{"formula": "Sr6HfO8", "sg": "Fm-3m", "xc": "r2SCAN+U, at the ground state's structure", "estimated depth of the Ce³⁺ 5d level below the conduction band edge [eV]": 0.51}
{"formula": "NaCaLuF6", "sg": "P3", "xc": "r2SCAN+U, at the ground state's structure", "estimated depth of the Ce³⁺ 5d level below the conduction band edge [eV]": 1.04}
{"formula": "O5Y2Zr", "sg": "P21/c", "xc": "PBEsol, at the ground state's structure", "estimated depth of the Ce³⁺ 5d level below the conduction band edge [eV]": 0.32}
{"formula": "YSeBr", "sg": "Pmmn", "xc": "r2SCAN+U, at the ground state's structure", "estimated depth of the Ce³⁺ 5d level below the conduction band edge [eV]": 0.28}
{"formula": "AlF6Gd", "sg": "Fm-3m", "xc": "r2SCAN+U, at the ground state's structure", "estimated depth of the Ce³⁺ 5d level below the conduction band edge [eV]": 1.25}
{"formula": "Cs3I6La", "sg": "P42/m", "xc": "r2SCAN+U, at the ground state's structure", "estimated depth of the Ce³⁺ 5d level below the conduction band edge [eV]": 0.69}
{"formula": "ClSeY", "sg": "Pmmn", "xc": "r2SCAN+U, at the ground state's structure", "estimated depth of the Ce³⁺ 5d level below the conduction band edge [eV]": 0.34}
{"formula": "YAlSe3", "sg": "P21/c", "xc": "r2SCAN+U, at the ground state's structure", "estimated depth of the Ce³⁺ 5d level below the conduction band edge [eV]": 0.27}
{"formula": "Lu2O7Zr2", "sg": "C2/m", "xc": "r2SCAN+U, at the ground state's structure", "estimated depth of the Ce³⁺ 5d level below the conduction band edge [eV]": 0.09}
{"formula": "CsGdS4Si", "sg": "P212121", "xc": "r2SCAN+U, at the ground state's structure", "estimated depth of the Ce³⁺ 5d level below the conduction band edge [eV]": 0.30}
{"formula": "monoclinic YAM", "xc": "r2SCAN+U, at the ground state's structure", "estimated depth of the Ce³⁺ 5d level below the conduction band edge [eV]": 0.34}
{"formula": "kukharenkoite-(La) (Ba2C3FLaO9)", "xc": "r2SCAN+U, at the ground state's structure", "estimated depth of the Ce³⁺ 5d level below the conduction band edge [eV]": 0.60}
{"formula": "Sr2Al2SiO7", "sg": "P21", "xc": "r2SCAN+U, at the ground state's structure", "estimated depth of the Ce³⁺ 5d level below the conduction band edge [eV]": 0.61}
{"formula": "Gd4Si2O7Se3", "sg": "I41/amd", "xc": "PBEsol, at the ground state's structure", "estimated depth of the Ce³⁺ 5d level below the conduction band edge [eV]": 0.51}
{"formula": "KS4SiY", "sg": "P21", "xc": "PBEsol, at the ground state's structure", "estimated depth of the Ce³⁺ 5d level below the conduction band edge [eV]": 0.61}
{"formula": "Ba2Nb2O7", "sg": "C2/m", "xc": "r2SCAN+U, at the ground state's structure", "estimated depth of the Ce³⁺ 5d level below the conduction band edge [eV]": 0.33}
{"formula": "LiO4SiY", "sg": "P21/c", "xc": "r2SCAN+U, at the ground state's structure", "estimated depth of the Ce³⁺ 5d level below the conduction band edge [eV]": 0.66}
{"formula": "H-type lanthanum disilicate", "xc": "r2SCAN+U, at the ground state's structure", "estimated depth of the Ce³⁺ 5d level below the conduction band edge [eV]": 1.02}
{"formula": "Sr2Mg(BO3)2", "sg": "C2/m", "xc": "PBEsol, at the ground state's structure", "estimated depth of the Ce³⁺ 5d level below the conduction band edge [eV]": 1.31}
{"formula": "GdNaO2", "sg": "I41/amd", "xc": "r2SCAN+U, at the ground state's structure", "estimated depth of the Ce³⁺ 5d level below the conduction band edge [eV]": -0.09}
{"formula": "AcCl4La3O4", "sg": "Pmm2", "xc": "PBEsol, at the ground state's structure", "estimated depth of the Ce³⁺ 5d level below the conduction band edge [eV]": -0.17}
{"formula": "BrGd3O8Si2", "sg": "Ima2", "xc": "r2SCAN+U, at the ground state's structure", "estimated depth of the Ce³⁺ 5d level below the conduction band edge [eV]": -0.13}
{"formula": "GdI6Na3", "sg": "C2", "xc": "r2SCAN+U, at the ground state's structure", "estimated depth of the Ce³⁺ 5d level below the conduction band edge [eV]": 0.66}
{"formula": "Sr4SnO6", "sg": "R-3c", "xc": "r2SCAN+U, at the ground state's structure", "estimated depth of the Ce³⁺ 5d level below the conduction band edge [eV]": 0.21}
{"formula": "FLuO3Se", "sg": "P21/c", "xc": "r2SCAN+U, at the ground state's structure", "estimated depth of the Ce³⁺ 5d level below the conduction band edge [eV]": 0.29}
{"formula": "Al6O13Sr4", "sg": "I-43m", "xc": "r2SCAN+U, at the ground state's structure", "estimated depth of the Ce³⁺ 5d level below the conduction band edge [eV]": -0.23}
{"formula": "YAG (Y3Al5O12)", "sg": "Ia-3d", "xc": "r2SCAN+U, at the ground state's structure", "estimated depth of the Ce³⁺ 5d level below the conduction band edge [eV]": 0.67}
{"formula": "B2FGdO4", "sg": "P21/c", "xc": "r2SCAN+U, at the ground state's structure", "estimated depth of the Ce³⁺ 5d level below the conduction band edge [eV]": 0.82}
{"formula": "LuYO2(O2)", "sg": "Cm", "xc": "PBEsol, at the ground state's structure", "estimated depth of the Ce³⁺ 5d level below the conduction band edge [eV]": 0.40}
{"formula": "Cl4Gd2S", "sg": "C2/c", "xc": "PBEsol, at the ground state's structure", "estimated depth of the Ce³⁺ 5d level below the conduction band edge [eV]": 0.78}
{"formula": "BClGd4O7", "sg": "P21/c", "xc": "r2SCAN+U, at the ground state's structure", "estimated depth of the Ce³⁺ 5d level below the conduction band edge [eV]": 0.54}
{"formula": "melilite-type Be2GeLa2O7", "xc": "r2SCAN+U, at the ground state's structure", "estimated depth of the Ce³⁺ 5d level below the conduction band edge [eV]": 0.32}